DFT results

Q: What does r²SCAN+rVV10 give for the reaction O-H* + HfI4 → O-HfI3* + HI on OH-terminated amorphous TiO2 (4.1 OH nm⁻²) (1.46 nm² cell) (remark: one patch of a glass that a learned potential made)?
A: The Bader net atomic charge of the reacting H at the saddle point is 0.20 e, the Bader net atomic charge of the reacting Hf at the saddle point is 2.29 e and the Bader net atomic charge of the reacting I at the saddle point is -0.18 e.

Task: estimate the r²SCAN+rVV10 result for the 2-cation-layer free-standing (0001) slab of hexagonal wurtzite ZnO (P63mc) (2×2 cell, with 1 × (O²⁻ added on the positive face and O²⁻ taken off on the negative face) per 36 Å² cell, faces named by its polarization as cut) (remark: not checked against measurements; the film left that phase as it relaxed, and what it became depends on the search; the phase may yet survive in DFT).
Answer: interlayer spacing between cation layers 1 and 2 (numbered from the positively polarized surface) 2.392 Å

Task: estimate the transition-state theory with Eckart tunneling on ωB97M-V//ωB97X-D3(BJ) result for the gas-phase addition RuOF4 + CH3OH → Ru(CH3O)(OH)F4 (remark: not checked against measurements; spin-contaminated; needs a change of spin, so may be far slower; may be far slower at low pressure).
Answer: log_10 P_rxn per collision (triplet PES, T = 100 °C, high-pressure limit) -16.5, log_10 P_rxn per collision (triplet PES, T = 200 °C, high-pressure limit) -13.9, log_10 P_rxn per collision (triplet PES, T = 300 °C, high-pressure limit) -12.2 and log_10 P_rxn per collision (triplet PES, T = 400 °C, high-pressure limit) -10.9

Q: What does transition-state theory on r²SCAN+rVV10 give for the reaction SiH3CH3(g) → SiH2CH3* + H* (dissociative adsorption) at the two atoms of one dimer (bare Si and bare Si) on clean Si(001)-2×1, with one Ga atom just under the site (2.36 nm² cell) (remark: this method missed its lab check on barriers)?
A: The log10 of the rate constant in s⁻¹ from the adsorbed state at 800 °C is 10.6 and the log10 of the rate constant in s⁻¹ from the adsorbed state at 1000 °C is 10.9.